| Crystal | Symmetry | Case | Method | Remark | Result | measured |
|---|---|---|---|---|---|---|
| C6H8As2 | P21/c | - | rVV10 | - | lowest zone-center optical phonon frequency (negative if imaginary) 33.08 cm^-1 | - |
| RuAsSe | P21 | +1% biaxial strain in the (001) plane | r2SCAN-L | - | calculated band-gap energy 0.87 eV | - |
| 84R-SiC | - | - | HSE06 | - | calculated min. direct gap 4.089 eV | SiC (cubic, F-43m): smallest direct gap 6.0 eV (300 K) |
| cotunnite HfO2 | - | - | QSGW | - | calculated min. direct gap 5.744 eV; median optical excitation energy 11.42 eV | HfO2 (phase not stated): smallest direct gap 5.9 eV |
| double perovskite Cs2NaBiBr6 | - | - | BEEF-vdW | - | mean atomic volume 40.3 Å³ per atom | - |
| CrMoP2 | P-3m1 | - | vdW-DF-cx | - | calculated band-gap energy 0.00 eV | - |
| Li10Zn4O9 | P42/nmc | - | HSE06 | - | calculated min. direct gap 4.147 eV; directionally averaged hole effective mass (harmonic mean) 2.151 m_e | - |
| ordered Sn0.45Ge0.15Si0.4 | C2 | -1% uniaxial strain along [001] | r2SCAN | - | unit-cell parameter a 5.998 angstrom; unit-cell parameter b 30.04 angstrom; lattice constant c 5.921 angstrom; crystallographic density D_x 4.703 g/cm³; average nearest-neighbor distance ⟨d_NN⟩ 2.544 angstrom; shortest bond length from Si to its first coordination sphere 2.443 angstrom | - |
| KBeP | P63/mmc | - | MACE-MPA-0 (machine-learned potential) | without LO-TO splitting | highest-frequency Γ mode without LO–TO splitting 598 cm^-1 | - |
| Zr2Ti3Ge4 | P21/c | - | PET-OMat-S (machine-learned potential) | - | lowest zone-center optical phonon frequency (negative if imaginary) 101.1 cm^-1 | - |
| C18H4F4N4S4 | P-1 | at 1.5 GPa | rVV10 | doubtful | electron band mass 1.60 m_e | - |
| Zr3S4Te2 | P3m1 | - | HSE06+D3(BJ) | - | mean density of states in a window of roughly ±0.2 eV centred on E_F 0.096 states/eV per atom | - |
| Ba4SnH10 | I4/m | - | PET-MAD-S 1.6 (machine-learned potential) | - | bulk modulus K 28 GPa | - |
| SrCaTiO4 | Cmcm | on the lattice of SrCaGeO4 | HSE06 | doubtful | electron band mass 0.57 m_e | - |
| Fe2ZrGe2 | I4/mmm | on the lattice of Fe2ZrSi2 | LDA | - | mean density of states in a window of roughly ±0.2 eV centred on E_F 0.797 states/eV per atom | - |
| ordered Cs2Zn0.5Cd0.5SbH | Pm | -1% uniaxial strain along [001] | GLLB-SC | - | calculated min. direct gap 2.474 eV | - |
| TiPtGeSi | Pmn21 | - | MS2 | doubtful: it includes the strain energy of another functional's geometry | ΔH_f -0.43 eV atom⁻¹ | - |
| Ni2CuSn4 | R-3m | - | PBEsol | without LO-TO splitting | highest-frequency Γ mode without LO–TO splitting 231 cm^-1 | - |
| Pt2Al3 | P-3m1 | - | EAM (force field) | - | mean atomic volume 16.4 Å³ per atom | - |
| Ti3ZrBi2P2 | P-3m1 | P3m1 order with 4% unlike pairs | PET-OMat-S (machine-learned potential) | doubtful: a label or description may not fit the structure that was computed | ΔH_f -0.79 eV atom⁻¹ | - |
| Hf2CrMn | Fm-3m | -3% uniaxial strain along [111], other dimensions held | HSE06 | - | mean density of states in a window of roughly ±0.2 eV centred on E_F 0.311 states/eV per atom; degree of spin polarisation around E_F -65.08 %; largest atomic spin magnetic moment 3.114 μB | - |
| La2Ir3CuIn4 | P-4m2 | - | PBEsol | without LO-TO splitting | highest-frequency Γ mode without LO–TO splitting 208 cm^-1 | - |
| Cs2TeAt6 | I4/m | on the lattice of Rb2TeAt6 | HSE06 | - | calculated band-gap energy 1.42 eV | - |
| Hf3TaNi4 | P4/mmm | - | AM05 | - | mean density of states in a window of roughly ±0.2 eV centred on E_F 1.007 states/eV per atom | - |